DFT results

## MgAuAg$_{3}$ [No. 15], Li substituting for Mg (LiMg), 1 in 6
PET-MAD-S 1.6 (machine-learned potential) results
substitution energy E$_{sub}$: 0.14 eV

## Mg$_{3}$Pd [No. 185], neutral antisite Mg on the Pd sublattice (MgPd), 24-atom cell
PBEsol results
N(E) within ~0.4 eV of E$_{F}$: 0.402 states/eV per atom

## CaNi4Sn2 [I4/mcm]
HSE06 results
N(E) within ~0.4 eV of E$_{F}$: 0.379 states/eV per atom

## VMn5Ga4 [P4/mmm], (101) surface, 11.1 Å film
PBEsol results
remark: doubtful
computed energy band gap: 0.00 eV

## Sc$_{4}$AlN$_{3}$ [No. 194], Si substituting for Al (SiAl), 25% Si
r2SCAN+rVV10 results
N(E) within ~0.4 eV of E$_{F}$: 0.216 states/eV per atom

## Cs$_{2}$PbBr$_{4}$ [No. 12], (100) surface, 6.2 Å film
HSE06 results
surface energy γ: 0.14 J/m²

## lithium niobite [No. 160]
TASK results
computed direct gap E$_{g}$,dir: 2.040 eV

## CaCu2GeSe4 [I-42m]
PBEsol results
volume per atom: 23.4 Å³/atom

## YZnSn$_{2}$ [No. 129]
HSE06 results
remark: doubtful: it includes the strain energy of another functional's geometry
formation energy per atom: -0.51 eV per atom

## Fe$_{2}$Ni$_{7}$ [No. 162], (0001) surface, 12.0 Å film
PBEsol+DMFT results
maximum dynamically screened moment of a d shell in the paramagnetic state: 2.306 Bohr magnetons
maximum equal-time d-shell moment: 2.616 Bohr magnetons

## Bi$_{2}$Se$_{2}$Te [No. 160], two-dimensional crystal, 2 layers
r2SCAN+D4 results
cleavage energy E$_{cl}$: 0.28 J/m²

## germanium dioxide [No. 9], (010) surface, 13.4 Å film
rSCAN results
remark: doubtful: it includes the strain energy of another functional's geometry
surface energy γ: 0.96 J/m²

## W$_{3}$Se$_{5}$Te [No. 8]
r2SCAN+D3(BJ) results
hole effective mass (harmonic mean over directions): 0.887 m_0

## Mg$_{3}$Cd$_{3}$S$_{5}$Te [No. 8], neutral antisite Mg on the Cd sublattice (MgCd) (site 3 of 3), 36-atom cell, from the pure elements
r2SCAN results
energy of formation: -1.62 eV

## LiTaIrAl [No. 216], (110) surface, 6.5 Å film
r2SCAN results
workfunction: 3.79 eV

## ordered InP$_{0.75}$As$_{0.25}$ [No. 6], Fe substituting for In (FeIn) (site 1 of 8), 1 in 16
PBEsol results
remark: doubtful: the moment doesn't fit the electron count, so bands are partly filled on this k-mesh
net magnetic moment of the simulation cell (spin only): 3.209 Bohr magnetons
maximum local spin moment: 2.533 Bohr magnetons

## U$_{2}$OsAl$_{3}$ [No. 194]
mBEEF results
magnetic moment: 0.92 μB/atom

## Ti3Ni [Imm2], Al substituting for Ni, 20% Al
PBEsol results
N(E) within ~0.4 eV of E$_{F}$: 1.185 states/eV per atom

## BaInP [P4/nmm], (100) surface, 11.3 Å film
PBEsol results
workfunction: 3.33 eV

## Sr$_{3}$CaIrO$_{6}$ [No. 167], P substituting for O (PO), 1 in 24
r2SCAN results
substitution energy E$_{sub}$: 5.01 eV

## Co$_{3}$PdNi$_{4}$ [No. 160]
r2SCAN results
formation energy per atom: 0.05 eV per atom

## CaF2-type nickel disilicide, Ir substituting for Si (IrSi), 1 in 16
LDA results
N(E) within ~0.4 eV of E$_{F}$: 0.331 states/eV per atom

## ordered In$_{0.25}$Ga$_{0.375}$Al$_{0.375}$Sb [No. 1], Sn substituting for Sb (SnSb) (site 6 of 8), 1 in 16
HSE06 results
remark: doubtful: it includes the strain energy of another functional's geometry
substitution energy E$_{sub}$: 0.97 eV

## ordered NaBr$_{0.2}$I$_{0.8}$ [No. 139], S substituting for I (SI) (site 2 of 2), 1 in 12
HSE06 results
substitution energy E$_{sub}$: 2.45 eV